With optB86b-vdW on r²SCAN geometries, we obtain for dissolved Na in HfB2 [P6/mmm] (rich limits set by the pure elements or spontaneous vacancies, ignoring other compounds) (remark: not checked against measurements; may not be converged with the cell's size; this route is in doubt) an activation energy for interstitial diffusion at equilibrium under Hf-rich conditions, referenced to the most stable site of 9.13 eV and an activation energy for interstitial diffusion at equilibrium under B-rich conditions, referenced to the most stable site of 12.26 eV.
Calculations on Sn2 cluster adsorbed on monolayer MoTe<sub>2</sub> (lowest form found, unreacted with the surface) with HSE06+D3(BJ)//r²SCAN+rVV10 (remark: the same calculation in r2SCAN+rVV10 missed its lab check) yield a binding energy per atom relative to isolated adatoms (positive = bound) of 0.81 eV, a ΔE for detaching one adatom to infinite separation on the surface of 1.62 eV and an E<sub>b</sub>/n relative to isolated gas-phase atoms (positive = bound) of 2.25 eV.
Calculations on H<sub>i</sub>-V<sub>O</sub> in cubic Sc<sub>2</sub>O<sub>3</sub> [No. 206] (charge +1, C1 symmetry, local vibrational mode: the highest of 3) with DFT-r2SCAN (remark: the H fills the vacancy) yield a harmonic vibrational frequency of 1151 cm⁻¹ and a harmonic vibrational frequency of the deuterated defect (H → D) of 828 cm⁻¹.
With DFT-r2SCAN, we obtain for an ordered alloy with Te substituting for 1 of 8 As atoms in As1 Ga1 [No. 216] (neutral Ga8As7Te cell of symmetry F-43m, in tension along [111], other stresses relaxed) a length of the most stretched Ga–Te bond at 12.5% tensile strain of 3.002 angstrom, a length of the most stretched Ga–Te bond at 15% tensile strain of 3.176 angstrom, a length of the most stretched Ga–Te bond at 16.2% tensile strain of 3.286 angstrom and a length of the most stretched Ga–Te bond at 17.5% tensile strain of 3.480 angstrom.
With G0W0@ωB97X-D3(BJ)//ωB97X-D3(BJ), we obtain for gaseous NiH(dmap) (name: (1-dimethylamino-2-propoxo)hydridonickel) (remark: not checked against measurements) an E<sub>B</sub> of occupied level 43 (numbered from the HOMO, degenerate levels grouped) of 29.8 eV and an E<sub>B</sub> of occupied level 44 (numbered from the HOMO, degenerate levels grouped) of 29.9 eV.
With r²SCAN ΔSCF on r²SCAN+rVV10 geometries, we obtain for an N atom (bonded to 2 C and Ta, and to Ti of the surface; one of 3 alike) of intact adsorbed Ta(NMe2)5 on clean (100)-oriented TiN surface (coverage 0.86 per nm²) (remark: not checked against measurements) a core-level N 1s binding-energy shift (relative to N bonded to 2 C and Ta in gaseous Ta(NMe2)5, a mean over 5 such atoms, after adding the adsorbate-free surface's work function) of -1.24 eV, an initial-state part of the N 1s shift (relative to N bonded to 2 C and Ta in gaseous Ta(NMe2)5, a mean over 5 such atoms, after adding the adsorbate-free surface's work function) of 0.59 eV and a final-state (screening) part of the N 1s shift (relative to N bonded to 2 C and Ta in gaseous Ta(NMe2)5, a mean over 5 such atoms, after adding the adsorbate-free surface's work function) of -1.83 eV.
With ωB97M-V/C-PCM//B3LYP-D4, we obtain for the aqueous cleavage of the Si-Ge bond of Si(GeH3)(OH)2-GeH3 (a cluster model of SiGe) by HF2⁻ (1 further explicit water, etchant at 1 mol/L, associative path) (remark: this method missed its lab check; with so few waters the barrier may be far off; ωB97M-V's barriers for Ge and SiGe are far above those from measured etch rates) a Gibbs free energy barrier at 25 °C (largest rise from the reactants or any preceding minimum) of 43.6 kJ/mol and a log10 of the pseudo-first-order Eyring rate constant per bond in s⁻¹ at 25 °C and 1 mol/L etchant of 5.2.
With r²SCAN+rVV10, we obtain for one H2O molecule in Y<sub>2</sub>Si<sub>2</sub>O<sub>7</sub> in non-crystalline form (at one cell's lowest site, centred 2.55 Å from the nearest atom of the undisturbed glass, closest contact H to O 1.66 Å, at rest) (remark: a learned potential made the glass; for the intact gas, which may also react with the glass) a rigid-host harmonic frequency ω of guest mode 7 (in descending order of frequency) of 340 cm⁻¹, a rigid-host harmonic frequency ω of guest mode 8 (in descending order of frequency) of 300 cm⁻¹ and a rigid-host harmonic frequency ω of guest mode 9 (in descending order of frequency) of 220 cm⁻¹.
With HISS, we obtain for H at an interstitial site in amorphous In-Al-Zn oxide (In:Al:Zn = 3:1:2 at. ratio) (remark: a learned potential made the glass; the activation energy is too high, to judge by measurements on In-Ga-Zn oxides) a σ(E<sub>m</sub>) for long-range migration from the deepest site, over samples, q = +1 of 0.16 eV.
With HSE06-D3(BJ)//r²SCAN+rVV10, we obtain for the reaction O-AlMe2* + glycol → O-AlMe(OCH2CH2OH)* + CH4 (co-reactant's ligand exchange; following O-H* + AlMe3 → O-AlMe2* + CH4; the grafted Al is bonded to one O and one OH of the surface) on (101) face of α-cristobalite (SiO<sub>2</sub>) bearing 4.9 single silanols (≡Si–OH) per square nanometre (1.63 nm² cell) (remark: not checked against measurements; includes a rearrangement of the surface) an adsorption energy E<sub>ads</sub> of the reactant (negative = exothermic) of -1.24 eV.
With HSE06 on r²SCAN geometries, we obtain for GaN (P63mc) with Cl on 6.25% of the N sites (2.7×10²¹ cm⁻³) (periodic array of neutral dopants, at the undoped r2SCAN lattice, no spin-orbit coupling) (remark: not checked against measurements; the structure may be peculiar to so small a cell; the conduction band edge is ill-defined) a doping-induced energy shift of the bottom level of the split CB edge manifold of -1.507 eV, a spectral weight (split conduction band edge, lowest level) of 32 %, a shift of the second-lowest split CBM level upon doping of 0.425 eV and a spectral weight (split conduction band edge, 2nd-lowest level) of 64 %.
Calculations on interstitial H in amorphous In-Ga-Zn oxide (In:Ga:Zn = 1:2:1) with DFT-HSE06 (remark: a learned potential made the glass; the activation energy is too high, to judge by measurements) yield a σ(E<sub>m</sub>) for long-range migration from the deepest site, over samples, q = +1 of 0.18 eV.
Calculations on an O atom (bonded to 2 In and 1 Ga at 1.81 to 2.13 Å) in amorphous indium gallium oxide with an atomic In:Ga ratio of 3:1 (defect-free, quenched sample 5) with r²SCAN with semicore states (remark: such values missed their lab check; a learned potential made the glass) yield an oxygen-17 quadrupolar coupling C_Q of 5.16 MHz.
Calculations on NH<sub>3</sub> on Al/Cu-terminated θ-CuAl<sub>2</sub>(101) with rev-vdW-DF2 yield a change in zero-point energy upon adsorption of 0.09 eV, a total net Bader charge summed over the adsorbate atoms of -0.08 e, a work function shift on adsorption at 1 adsorbate per 1.41 nm² of -0.62 eV and a highest adsorbate normal-mode frequency (harmonic approximation) of 3406 cm⁻¹.
With r²SCAN+rVV10, we obtain for the band of the symmetric C-H stretch of CH3 bonded to Si (3 modes per cell) at the reacting site after the step O-H* + SiMe3(NMe2) → O-SiMe3* + HNMe2 on β-Si<sub>3</sub>N<sub>4</sub>(0001) functionalized with OH at 6.0/nm² and NH at 6.0/nm² (1.5 nm² cell) (remark: the product may have lower forms) an avg. bond length (stretching bonds) of 1.095 angstrom and an axial component of the bond's Cartesian interatomic force constant of 29.9 eV/Å².
With RPBE on r²SCAN geometries, we obtain for the point defect W<sub>Nb</sub> in B2 Nb1 [No. 191] (remark: not checked against measurements) a heat of solution of tungsten (references: bulk W and bulk Nb) of 1.93 eV.
With RPBE//r²SCAN+rVV10, we obtain for the removal of one surface atom as TiI4(g) on restructured form of adsorbate-free C54-TiSi<sub>2</sub>(001) after adsorbing 7.7 I per nm² (1.57 nm² cell) (remark: not checked against measurements; a rebuilt layer, which a real surface needn't reach; an upper bound) a ΔE<sub>rem</sub> (minimum over sites found, any ligands supplied by the surface) of -1.28 eV.
With ωB97X-D3(BJ), we obtain for gaseous CoO(CH2CHCH2)(CO)2 (remark: a species has a lower, rearranged form) an electric dipole moment of 3.59 D.
With HSE06+D3(BJ)//r²SCAN+rVV10, we obtain for a single Re adatom on monolayer 1T-HfS2 (remark: the same calculation in r2SCAN+rVV10 missed its lab check on metal adatoms) an adatom binding energy relative to the free atom (negative = bound) of -3.542 eV.
With DFT-r2SCAN, we obtain for H at the Σ27(115)[1-10] STGB in fcc Cu (most stable site, one solute atom per 1.00 nm²) a r<sub>min</sub>(H–Cu) measured from the solute of 1.84 angstrom, a net Bader charge of the H solute of -0.29 e and a V<sub>Vor</sub>(H solute) of 6.5 Å^3.
With DFT-r2SCAN, we obtain for cubic SrTiO3 (Pm-3m) with Ta on 6.25% of the Ti sites (1.0×10²¹ cm⁻³) (periodic array of neutral dopants, at the undoped r2SCAN lattice, no spin-orbit coupling) (remark: not checked against measurements; forms that distort the whole host were lower) a band velocity at E<sub>F</sub> normalised to the undoped value after correction for band folding by the dopant array of 1.01, a band-unfolding weight on the Fermi surface of 99 %, a relative Ta weight in the band's Fermi-surface states of 2.7 % and a Fermi-surface band character from the original atom on the dopant site, before substitution of 6.1 %.
Calculations on the point defect C<sub>O</sub> in tetragonal GeO<sub>2</sub> (charge -1, 1 unpaired electron, no free-carrier scattering, 1e20 defects/cm³) with HSE06 (partly with r²SCAN force constants) + T-matrix and Boltzmann transport (remark: the same calculation in r2SCAN missed its lab check on dopants that give free carriers; leaves out scattering by the defect's spin or reorientation) yield a mean rate of pure mass-difference scattering of phonons by defects at 1.5 THz of 0.00044 ns⁻¹, a mean rate of pure mass-difference scattering of phonons by defects at 2 THz of 0.0013 ns⁻¹, a mean rate of pure mass-difference scattering of phonons by defects at 3 THz of 0.0061 ns⁻¹, a mean rate of pure mass-difference scattering of phonons by defects at 4 THz of 0.017 ns⁻¹, a mean rate of pure mass-difference scattering of phonons by defects at 6 THz of 0.097 ns⁻¹ and a mean rate of pure mass-difference scattering of phonons by defects at 8 THz of 0.72 ns⁻¹.
Calculations on SiHCl<sub>3</sub>* ⟶ SiCl<sub>3</sub>* + H* on a 5.1 nm⁻² F-precovered, Si-terminated PtSi(011) surface (b < a < c) (1.58 nm² cell) with RPBE//rev-vdW-DF2 (remark: the reactant is unbound in this method, so this means little) yield a transition-state energy relative to the adsorbed reactant of 1.30 eV.
With transition-state theory on HSE06-D3(BJ)//r²SCAN+rVV10, we obtain for the etch step (*Ge)Ge(OH)3 + HCl(g) → *GeH + GeCl(OH)3(g) (HCl breaking the last Ge-Ge back bond) on H-covered Ge(111) with one adatom bound to each topmost Ge (1.25 nm² cell) (remark: r2SCAN+rVV10 missed its lab check on barriers) a log10 of the rate of passage through the TS in s⁻¹ per free site from the gas-phase reactant at 1 Torr and 25 °C of -18.6, a log10 of the rate of passage through the TS in s⁻¹ per free site from the gas-phase reactant at 1 Torr and 250 °C of -10.0, a log10 of the rate of passage through the TS in s⁻¹ per free site from the gas-phase reactant at 1 Torr and 600 °C of -5.3, a log₁₀ of the surface reaction rate constant k (s⁻¹) from the adsorbed state at 25 °C of -15.2, a log₁₀ of the surface reaction rate constant k (s⁻¹) from the adsorbed state at 250 °C of -3.6 and a log₁₀ of the surface reaction rate constant k (s⁻¹) from the adsorbed state at 600 °C of 2.6.